{"compound": "SiO2(101) surface (α-cristobalite) bearing 4.9 OH/nm² as single silanols", "system": "reaction O-Mn(C5H5)* + N2H4 → O-Mn(NHNH2)* + CpH (co-reactant's ligand exchange; following O-H* + MnCp2 → O-Mn(C5H5)* + CpH; the grafted Mn is bonded to one O and one OH of the surface), 1.63 nm² surface cell", "method": "RPBE//r2SCAN+rVV10", "remark": "not checked against measurements; other bonds change too; the reference surface isn't in its lowest form", "reaction energy ΔE, separated reactants → separated products [eV]": 0.29, "reaction energy from separated reactants to adsorbed products, before desorption [eV]": 0.09, "E_des of the gaseous product [eV]": 0.20}
{"compound": "hexagonal La2O3", "space_group": "P-3m1", "system": "Y on La's site next to a vacancy of O, charge +1, spin 1/2, on the O site with 6 La at a mean 2.73 Å, about Cs symmetry, nucleus: La with 7 O at 2.35 to 2.74 Å, 7.33 Å from the atom with the most spin", "method": "DFT-HSE06", "remark": "the isotropic part lacks core polarization", "isotropic hyperfine constant a_iso of ¹³⁹La [MHz]": 11.4, "b(¹³⁹La) (A∥ = a_iso + 2b) [MHz]": 0.20}
{"compound": "c-ZnS:Ga (F-43m) with Ga_Zn on 6.25% of Zn sites, 1.6×10²¹ cm⁻³", "system": "periodic dopants in charge state q = 0, undoped lattice parameters from r2SCAN, w/o SOC", "method": "TASK on r2SCAN geometries", "remark": "not checked against measurements", "magnetic moment per impurity atom [Bohr magnetons]": 1, "on-site magnetic moment of gallium [Bohr magnetons]": 0.41, "magnetization on the sites adjacent to Ga [Bohr magnetons]": 0.33}
{"compound": "amorphous InGaZnO_x (In/Ga/Zn molar ratio 1/4/1)", "system": "Ga atom (bonded to 4 O; 3.84 Å from the defect) at an O vacancy (charge 0; the missing O was bonded to 2 Ga and 1 Zn; nearest metals Zn at 1.3 Å, Ga at 1.5 Å, Ga at 2.9 Å, Ga at 3.2 Å and Ga at 3.3 Å)", "method": "LAK on r2SCAN geometries", "remark": "such values missed their lab check; a learned potential made the glass; the sign means little, as η is near 1", "⁷¹Ga C_Q [MHz]": 12.1}
{"compound": "w-AlN", "system": "Al-site vanadium, charge +1, spin 1/2, about Cs symmetry, nucleus: Al with 4 N at 1.87 to 1.92 Å, 3.15 Å from the atom with the most spin, mean of 2 alike", "method": "DD-PBE0 on HSE06 geometries", "remark": "sensitive to the k-mesh; the isotropic part lacks core polarization", "isotropic hyperfine parameter a for ²⁷Al [MHz]": 12.5, "²⁷Al anisotropic hyperfine constant b (A∥ = a + 2b) [MHz]": 1.28}
{"compound": "F2 on GaN(0001), top Ga atoms three-quarters NH2-terminated and one-quarter NH3-terminated", "system": "coverage 0.95 × 10¹⁴ cm⁻², molecular state", "method": "r2SCAN+rVV10", "remark": "not checked against measurements; the slab has an unscreened polarization field; at best metastable, as a reacted form is lower in r2SCAN+rVV10", "adsorption energy, negative when adsorption is favourable [eV]": -0.14}
{"compound": "gas-phase reaction of PtCl2(CO)2 with CH3C(O)OH to form Pt(CH3C(O)O)Cl(CO)2 by proton transfer and HCl elimination", "method": "ωB97X-D3(BJ)", "remark": "a species has a lower, rearranged form", "distance between the newly bonded Pt and O atoms in the first product [angstrom]": 2.02, "Pt–O Mayer bond order in the first product (new bond)": 0.59, "Hirshfeld charge q(Pt) in the first product [e]": 0.32}
{"compound": "protonolysis reaction Mo(OH)Cl4(g) + H2O(g) → Mo(OH)2Cl3(g) + HCl(g)", "method": "PBE0-D3(BJ)//ωB97X-D3(BJ)", "remark": "the same calculation in ωB97M-V missed its lab check on transition metals' reaction enthalpies", "H(products) − H(reactants) at 298 K [kJ mol⁻¹]": 0.8}
{"compound": "zinc-blende CdTe", "space_group": "F-43m, no. 216", "system": "Cl_{Te}–In_{Cd} complex, charge 0, atom: In with 3 Te at 3.10 Å and 1 Cl at 3.31 Å, part of the defect", "method": "DFT-r2SCAN", "ground-state Bader charge of In [e]": 0.49}
{"compound": "the reaction IrH(PF3)4* → Ir(PF3)4* + H* on Ir(111) precovered with 5.6 CO per nm²", "system": "1.61 nm² cell", "method": "optB88-vdW//rev-vdW-DF2", "remark": "the same calculation in rev-vdW-DF2 missed its lab check on clean surfaces' barriers; the barrier may be too high, as the path starts above the reactants' lowest state", "transition-state energy referenced to the vapor-phase reactant [eV]": 0.35}
{"compound": "HfO2", "space_group": "Pca21", "system": "N on O's site next to interstitial H, charge +1, spin 1/2, on the O site with 3 Hf at a mean 2.10 Å, about C1 symmetry", "method": "DD-PBE0 on HSE06 geometries", "remark": "this charge is never the stable one; the electron may be partly the host's own", "net spin magnetization summed over all H sites [electrons]": 0.03, "net spin magnetization summed over all Hf sites [electrons]": 0.01, "net spin magnetization summed over all N sites [electrons]": 0.62, "net spin magnetization summed over all O sites [electrons]": 0.34}
{"compound": "zircon-type HfSiO4", "system": "La_{Hf}–V_{O} complex, lowest-energy configuration for each charge state", "method": "DD-r2SCAN", "remark": "not checked against measurements", "trace of the relaxation volume tensor for q = -2, EF at the VBM [Å3]": 14.3, "defect relaxation volume in charge state -2 at EF = E_CBM [Å3]": 6.5}